Calculated properties

[r²SCAN+rVV10] HF-treated ZnO(10-10) (wurtzite, bare before treatment, 4.5 molecules adsorbed per nm²), 1.34 nm² supercell (remark: a rebuilt layer, which a real surface needn't reach): average Bader charge on added H atoms coordinated to 1 O = 0.64 e, mean bonded H-O interatomic distance, added H attached to 1 O = 0.990 angstrom
[HSE06 on r²SCAN geometries] gallium arsenide (#216), under hydrostatic tension (remark: not checked against measurements): ideal hydrostatic tensile strength (estimated at the r2SCAN peak strain) = 11.1 GPa
[HSE06 ΔSCF on r²SCAN geometries] a-InGaZnO (In:Ga:Zn = 4:2:3), In atom (neighbours O at 2.12, 2.19, 2.21, 2.24 and 2.30 Å; H at 1.83 Å; nearest metal Ga at 3.14 Å; 1.83 Å from the defect) at interstitial H (charge -1; as H on metal; nearest metals In at 1.8 Å, In at 2.1 Å, Zn at 2.5 Å, Ga at 2.5 Å and Zn at 3.2 Å) (remark: not checked against measurements; a learned potential made the glass; usually not the lowest form at this charge; without the cell's charged background, about 0.2 eV higher per unit of positive charge): In 3d BE shift vs. mean In BE of the defect-free film = -0.29 eV
[ωB97M-V//ωB97X-D3(BJ)] gas-phase reaction CoCp2 + Si(NH2)4 → Co(NHSi(NH2)3)Cp + CpH, second reactant: a molecular model of an amino group; surface modeled: silicon nitride (remark: not checked against measurements; another of the model's groups binds in the highest saddle, which may lie too low): H(TS) − H(separated reactants) at 298 K on the doublet (S = 1/2) surface = 109.1 kJ mol⁻¹
[HSE06] substitutional N at the O site in low-density amorphous InGaZnO4 (ρ = 5.24 g/cm³), mean over 3 sites with 1 In + 1 Ga + 1 Zn around the replaced O (remark: a learned potential made the glass; not checked against measurements, and a related check on crystals missed): incorporation energy of ½N2 into the O vacancy (initial charge 0, final charge -1, Fermi energy at the CBM, negative if exothermic) = 0.21 eV
[optB88-vdW//rev-vdW-DF2] C2/Co(0001) (remark: the same calculation in rev-vdW-DF2 missed its lab check): E_f (vs. CH4(g), H2(g)) = 3.44 eV
[harmonic transition-state theory on optB88-vdW//rev-vdW-DF2] reaction AlH(iPr-amd)* → AlH* + iPr-amd* on Cu(111), iPr-amd: N,N'-diisopropylacetamidinate (remark: the same calculation in rev-vdW-DF2 missed its lab check on barriers; DFT didn't follow the whole path): log10(kf/s⁻¹) at 200 °C = -4.6, log10(kf/s⁻¹) at 300 °C = -1.7, log10(kf/s⁻¹) at 400 °C = 0.3, log10(k_rev/s⁻¹) at 300 °C, per site at unit coverages = 11.5
[LC-ωPBE-D3(BJ)/SMD//B3LYP-D4 with no outer waters] aqueous conversion of [MoF2(OH)2(H2O)2] (distorted octahedral, triplet) to [MoOF2(H2O)3] (octahedral, singlet), stoichiometry completed with H₂O(l) (remark: not checked against measurements): standard-state Gibbs free energy change (25 °C) = 49.6 kJ mol⁻¹
[LAK on r²SCAN geometries] a-InGaZnO (In:Ga:Zn = 1:1:4), Ga atom (neighbours O at 1.85, 1.87 and 1.89 Å; H at 1.56 Å; nearest metal In at 2.83 Å; 1.56 Å from the defect) at an O vacancy holding one H (charge -1; as H on metal; the missing O was bonded to 1 Ga and 3 Zn; nearest metals Ga at 1.7 Å, Zn at 2.0 Å, Zn at 2.5 Å, Zn at 2.6 Å and Zn at 3.3 Å) (remark: such values missed their lab check; a learned potential made the glass; it may ionize in a larger cell; metals trap two of the electrons, and in HSE06 such forms are almost never as stable as charge +1; includes a lasting rearrangement of the glass): ⁷¹Ga C_Q = -24.1 MHz, electric field gradient asymmetry parameter = 0.40
[ωB97X-D3(BJ)] gaseous GeO(OH)⁻, singlet, anion of: hydroxooxogermanium: zero-point vibrational energy = 0.427 eV
[PBEsol on HSE06 geometries] HZO (#7), Ge dopant on a Hf site (Ge_Hf), polar orthorhombic phase, Hf and Zr in alternate (001) planes, charge +1, spin 1/2, about C1 symmetry, nucleus: Hf with 7 O at 2.09 to 2.25 Å, 3.7 Å from the atom with the most spin: spin-up minus spin-down electron count in the atom's Voronoi cell = -0.002 electrons
[r2SCAN] a-InGaZnO (In:Ga:Zn = 1:1:2), Zn atom (bonded to 4 O; 3.31 Å from the defect) at an O vacancy holding one H (charge -1; as H on metal; the missing O was bonded to 1 In, 1 Ga and 2 Zn; nearest metals In at 1.7 Å, In at 2.1 Å, Zn at 2.2 Å, Ga at 2.7 Å and Zn at 3.2 Å) (remark: not checked against measurements; a learned potential made the glass; metals trap two of the electrons, and in HSE06 such forms are almost never as stable as charge +1; includes a lasting rearrangement of the glass; without the cell's charged background, about 0.2 eV higher per unit of positive charge; with the core hole its sign may differ): Zn 1s binding energy shift in the initial-state approximation, relative to the Zn mean in the pristine film = -0.33 eV, ΔEB(Zn 1s, initial state) with respect to the same site in the defect-free cell = 0.01 eV
[transition-state theory on HSE06-D3(BJ)//r²SCAN+rVV10] model SiOCH: methylated a-SiO2, 2.8 Si-CH3 nm⁻², 1.4 OH nm⁻², bis(ethylcyclopentadienyl)ruthenium adsorbed on a full inhibitor layer of (dimethylamino)dimethyl(3,3,3-trifluoropropyl)silane (bound by SiMe2(C2H4CF3)(NMe2) + H* → SiC5H10F3* + C2H7N; 0.7 per nm²), 10 Pa gas pressure, 1.45 nm² cell (remark: not checked against measurements; one patch of a glass that a learned potential made; the slab may have a lower form; with estimated vibrations): log10(equilibrium coverage) of the molecularly adsorbed species at 250 °C, as a fraction of sites and with reactions neglected = -7.5
[r²SCAN-D4/SMD//B3LYP-D4] aqueous cleavage of the Si-H bond of Si(OSiH3)3-H (a cluster model of silicon's native oxide) by OH⁻ with N(CH3)4⁺, microsolvated by 3 additional H2O, c(preassociated etchant) = 1 mol/L, associative path (remark: this method missed its lab check): ΔG‡(25 °C, largest rise from reactants or any earlier minimum) = 43.4 kJ mol⁻¹, log10 of the pseudo-first-order Eyring rate constant per bond in s⁻¹ at 25 °C and 1 mol/L preassociated etchant = 5.2
[one-shot HSE06 on r²SCAN+rVV10 orbitals and geometries] a free-standing (100) film of 6 cation layers cut from polar orthorhombic (Pca21) ZrO2, polar axis c, 1×2 cell, bare, doped with 1 La for Zr and 1 interstitial H per 51 Å² cell, dopants in the second cation layer (remark: not checked against measurements; includes a move of the H to the surface; the k-mesh can miss a band edge): ionisation energy I for the face near the dopant sites = 6.76 eV, ionization energy at the surface far from the dopants = 8.35 eV, dopant-side electron affinity = 1.79 eV, depth of the conduction band minimum below the vacuum level of the far face = 3.38 eV, calculated bandgap (counting any surface states) = 4.97 eV
[PBEsol + Boltzmann transport with a constant mean free path] LuRu (#221), after r2SCAN structural relaxation (remark: not checked against measurements): transverse Lorentz-force magnetoresistance Δρ/ρ (mean over three axes, B × MFP = 100 T nm) = 0.62 %, transverse Lorentz-force magnetoresistance Δρ/ρ (mean over three axes, B × MFP = 1000 T nm) = 20 %, orbital magnetoresistance with field parallel to current (average of three axes, B times mean free path = 100 T nm) = 0.32 %, orbital magnetoresistance with field parallel to current (average of three axes, B times mean free path = 1000 T nm) = 8.8 %
[r²SCAN with HSE06 band edges] rutile titanium dioxide (#136), interstitial Zn (Zn_i) (remark: a lower state may be missing; a further charge may be stable): most positive stable charge state = 2 e, lowest stable charge state q = 0.00 e
[ωB97M-V//ωB97X-D3(BJ)] fragmentation of gaseous RhOI⁺ to RhI⁺ and a neutral O atom (remark: not checked against measurements; unsure, as CCSD(T) disagrees; includes a large, rough spin-orbit shift; a ground state's spin is unsure): E_diss at 0 K = 2.56 eV
[HISS] an O vacancy with added F near the interface of amorphous Al2O3 on amorphous InGaZnO4, 5.1 Å into the amorphous Al2O3 from interface 2 (remark: one site in one model; includes a wider rearrangement of the stack; a lower structure may be missing; not checked against measurements): binding energy Eb referenced to an isolated F atom, positive for a bound state, for the Fermi level at the valence band maximum of amorphous InGaZnO4 = 1.35 eV, E_bind of F (isolated-atom reference, positive = stable against loss of the atom), EF at mid-gap of amorphous InGaZnO4 = 3.13 eV, binding energy of F relative to a free F atom (positive if bound), Fermi level at the CBM of amorphous InGaZnO4 = 4.90 eV
[r²SCAN+rVV10] Si(100)-(2×1) with H-Si-Si-H surface dimers (one H per dimer atom), reaction GeH4 → GeH3* + H* (opening one of the surface's Si-Si bonds), surface cell area 1.18 nm² (remark: this method missed its lab check on barriers): activation barrier from the adsorbed state = 2.34 eV, TS energy relative to separated reactants = 2.15 eV
[RPBE on rescaled r²SCAN geometries] IrAl (Pm-3m), free-standing 0.96 nm diameter [111] nanowire, 28 atoms per repeat, as Al14Ir14 (remark: not checked against measurements): energy per atom relative to the bulk crystal at 0 K = 0.769 eV per atom, effective surface energy γ_eff at 0 K (excess energy per nominal area) = 2.15 J/m2
[HSE06 ΔSCF on r²SCAN geometries] a-InGaZnO (In:Ga:Zn = 3:1:1), O atom (of a hydroxyl; neighbours Ga at 1.94 Å (which has 4 O), Zn at 2.06 Å (4 O); H at 0.972 Å; 0.97 Å from the defect) at interstitial H (charge +1; as a hydroxyl; nearest metals Ga at 2.4 Å, Zn at 2.7 Å, Zn at 2.8 Å, Zn at 2.9 Å and Ga at 3.0 Å) (remark: a learned potential made the glass; without the cell's charged background, about 0.2 eV higher per unit of positive charge): O 1s BE shift vs. mean O BE of the defect-free film = 1.89 eV
[PBEsol] anatase cell of 8 TiO2 units with gallium replacing 2 of the titanium atoms and 2 H in the interstices, most stable configuration found, fully relaxed cell, P21 symmetry, ideal anatase axes with a ≤ b (remark: not checked against measurements): unit cell parameter a = 3.733 angstrom, unit cell parameter b = 3.733 angstrom, c lattice parameter = 9.757 angstrom, formula unit volume Vfu = 33.99 Å^3, maximum absolute deviation of the lattice angles α, β, γ from 90° = 0.4 °
[transition-state theory on ωB97M-V//r²SCAN+rVV10] hydroxylated monoclinic ZrO2(-111), with 4.5 bridging OH per nm², reaction O-[C6H11]* + Ru(EtCp)2 → O-Ru(EtCp)* + [C6H11]EtCp (Ru(EtCp)2 = bis(ethylcyclopentadienyl)ruthenium) at a full inhibitor layer of 3-hexyne (bound by hexyne + H* → C6H11*; 3.0 per nm²), less one molecule per cell,, 1.33 nm² cell, gas at 10 Pa (remark: not checked against measurements; from a constrained structure, not a true saddle; other bonds change too; the reference layer relaxed to a lower form; the separated products may be too high; with estimated vibrations): log10 of the net rate per site in s⁻¹ at 150 °C, ignoring competing reactions = -35.0, log10 of the net rate per site in s⁻¹ at 250 °C, ignoring competing reactions = -28.6, log10 of the net rate per site in s⁻¹ at 350 °C, ignoring competing reactions = -24.3